DFT results

According to RPBE//rev-vdW-DF2, scission of surface-bound CHCHCH into surface-bound C2H2 and CH on Cu(111) has an energy barrier for the surface reaction from the adsorbed initial state of 1.67 eV.
According to rev-vdW-DF2, the surface reaction cyclo[C(CH2CH2)CH(O)CHCHCHCH](ads) → cyclo[C(CHCH2)CH(O)CHCHCHCH](ads) + H(ads) on Ru(10-15) (remark: this method missed its lab check) has an energy barrier for the surface reaction from the adsorbed initial state of 0.33 eV.
At the rev-vdW-DF2 level, the elementary step CH3NHC* + * → CH3NC* + H* on Ir(111) (remark: this method missed its lab check) shows an energy barrier for the surface reaction from the adsorbed initial state of 1.28 eV.
According to rev-vdW-DF2, the MoO(a) → Mo(a) + O(a) dissociation step on the Mo(321) facet (remark: this method missed its lab check) has an energy barrier for the surface reaction from the adsorbed initial state of 0.59 eV.
According to rev-vdW-DF2, the reaction cyclo[CH2CH2CHCHCH]* → CpH* + H* on Mo/N-terminated β-Mo2N(001) (remark: this method missed its lab check) has an energy barrier for the surface reaction from the adsorbed initial state of 0.38 eV.
According to optB88-vdW//rev-vdW-DF2, the reaction AlH3(N(CH3)3)* → AlH2(N(CH3)3)* + H* on Al-terminated θ-CuAl2(001) precovered with 1.1 acac per nm² (1.83 nm² cell, acac: acetylacetonate) (remark: the same calculation in rev-vdW-DF2 missed its lab check on clean surfaces' barriers) has an energy barrier for the surface reaction from the adsorbed initial state of 0.62 eV and an ETS relative to the gas-phase reactant of -1.04 eV.
According to RPBE//rev-vdW-DF2, the reaction Ni(Me-amd)2* → Ni(Me-amd)* + Me-amd* on Ni/Si-terminated NiSi(111) (Me-amd: N,N'-dimethylacetamidinate) has an energy barrier for the surface reaction from the adsorbed initial state of 0.15 eV and an ETS relative to the gas-phase reactant of -2.20 eV.
At the r2SCAN+rVV10//rev-vdW-DF2 level, the reaction Ni(iPr-dad)2* → Ni(iPr-dad)* + iPr-dad* on Si-terminated NiSi2(111) (iPr-dad: 1,4-diisopropyl-1,4-diazabutadiene) (remark: the same calculation in rev-vdW-DF2 missed its lab check; the path may rise further; only an estimate, as no saddle converged) shows an energy barrier for the surface reaction from the adsorbed initial state of 0.80 eV and an ETS relative to the gas-phase reactant of -0.59 eV.
According to rev-vdW-DF2, the reaction SiCl2OH* → SiClOH* + Cl* on Mo/Si-terminated tetragonal MoSi2(110) (remark: this method missed its lab check; the saddle is mainly another motion than the bond's breaking) has an energy barrier for the surface reaction from the adsorbed initial state of 0.06 eV.
At the rev-vdW-DF2 level, CH3CHCH2_ads → CH3CCH2_ads + H_ads on aluminum-terminated RuAl(100) (remark: this method missed its lab check) shows an energy barrier for the surface reaction from the adsorbed initial state of 1.01 eV and an ETS relative to the gas-phase reactant of 0.15 eV.
According to RPBE//rev-vdW-DF2, the reaction Ta((CH3)3CN)(N(CH3)2)3* → Ta(N(CH3)2)3* + (CH3)3CN* on Si-terminated TaSi2(10-12) (remark: the reactant is unbound in this method, so this means little) has an energy barrier for the surface reaction from the adsorbed initial state of 1.70 eV.
According to rev-vdW-DF2, the elementary step CCHCHCCHCHC* + * → CCHCHCCHCC* + H* on Rh(211) (remark: this method missed its lab check) has an energy barrier for the surface reaction from the adsorbed initial state of 1.23 eV.
At the r2SCAN+rVV10//rev-vdW-DF2 level, the reaction SiF* → F* + Si* on Si-terminated C54-TiSi2(111) precovered with 8.8 Si per nm² (A = 1.36 nm²) (remark: the same calculation in rev-vdW-DF2 missed its lab check on clean surfaces' barriers) shows an energy barrier for the surface reaction from the adsorbed initial state of 1.22 eV, a reverse activation barrier from the separately adsorbed products of 1.05 eV and a ΔΔE_TS (covered − clean, each vs. gas phase) of 0.45 eV.
At the RPBE//rev-vdW-DF2 level, the reaction star-C4* → CCC* + C* on Si-terminated tetragonal WSi2(112) (star-C4: three bare carbon atoms around a fourth) (remark: the surface itself rearranges) shows an energy barrier for the surface reaction from the adsorbed initial state of 0.69 eV.
At the optB88-vdW//rev-vdW-DF2 level, the reaction Ti(NH2)Cl* → Ti(NH2)* + Cl* on N/Ti-terminated TiN(100) (remark: the same calculation in rev-vdW-DF2 missed its lab check) shows an energy barrier for the surface reaction from the adsorbed initial state of 1.60 eV.
According to rev-vdW-DF2, CH3NCH2(a) → CH3N(a) + CH2(a) at the Al-terminated Al3Ta(110) surface (remark: this method missed its lab check) has an energy barrier for the surface reaction from the adsorbed initial state of 1.00 eV and an ETS relative to the gas-phase reactant of -0.58 eV.
According to r2SCAN+rVV10//rev-vdW-DF2, the dissociation of SiHOC(CH3)(CHC(CH3)(O))* into acac* and SiH* on Si-terminated RhSi(011) (MnP structure, b < a < c setting) (acac: acetylacetonate) (remark: the same calculation in rev-vdW-DF2 missed its lab check) has an energy barrier for the surface reaction from the adsorbed initial state of 1.61 eV.
At the r2SCAN+rVV10//rev-vdW-DF2 level, the reaction TaCpN* → TaN* + (Cp)* on N-terminated ε-TaN(10-11) (remark: the same calculation in rev-vdW-DF2 missed its lab check) shows an energy barrier for the surface reaction from the adsorbed initial state of 2.51 eV.
At the r2SCAN+rVV10//rev-vdW-DF2 level, the elementary step *AlH(Me-amd) → *AlH + *Me-amd on the Al/Co termination of CoAl(110) (Me-amd: N,N'-dimethylacetamidinate) (remark: the same calculation in rev-vdW-DF2 missed its lab check; the slab's lower magnetic state isn't used) shows an energy barrier for the surface reaction from the adsorbed initial state of 1.43 eV.
According to RPBE//rev-vdW-DF2, the elementary step CHNH* + * → HCN* + H* on Co(0001) has an energy barrier for the surface reaction from the adsorbed initial state of 1.17 eV.
At the optB88-vdW//rev-vdW-DF2 level, the reaction Ni(CH2CHCH)* → Ni* + CH2CHCH* on Al/Ni-terminated NiAl(110) (remark: the same calculation in rev-vdW-DF2 missed its lab check) shows an energy barrier for the surface reaction from the adsorbed initial state of 0.83 eV.
According to rev-vdW-DF2, the surface reaction CH2CC* → CHCC* + H* on the Ni-terminated δ-Ni2Si(100) surface (axes b < a < c) (remark: this method missed its lab check) has an energy barrier for the surface reaction from the adsorbed initial state of 0.93 eV.
At the RPBE//rev-vdW-DF2 level, the elementary step HfCl2* → HfCl* + Cl* on the Si-terminated (210) surface of HfSi (cell with b < c < a) shows an energy barrier for the surface reaction from the adsorbed initial state of 1.22 eV.
According to optB88-vdW//rev-vdW-DF2, the elementary step CH3CH(CH2)OH* + * → CH3C(CH2)OH* + H* on Ni(111) (remark: the same calculation in rev-vdW-DF2 missed its lab check) has an energy barrier for the surface reaction from the adsorbed initial state of 0.50 eV.
At the optB88-vdW//rev-vdW-DF2 level, SiFI_ads → SiI_ads + F_ads on silicon-terminated Mo3Si(110) (remark: the same calculation in rev-vdW-DF2 missed its lab check; a lower path, on which other bonds change too, may exist; the barrier may be too low, as DFT didn't follow the whole path) shows an energy barrier for the surface reaction from the adsorbed initial state of 1.11 eV.
At the optB88-vdW//rev-vdW-DF2 level, the reaction Pt(MeCp)(CH3)2* → Pt(MeCp)(CH3)* + CH3* on Pt(111) (remark: the same calculation in rev-vdW-DF2 missed its lab check) shows an energy barrier for the surface reaction from the adsorbed initial state of 0.77 eV.
According to r2SCAN+rVV10//rev-vdW-DF2, the reaction Co(Me-amd)* → Co(CH3NC(CH2)NCH3)* + H* on Si-terminated CoSi2(111) (Me-amd: N,N'-dimethylacetamidinate) (remark: the same calculation in rev-vdW-DF2 missed its lab check) has an energy barrier for the surface reaction from the adsorbed initial state of 1.45 eV.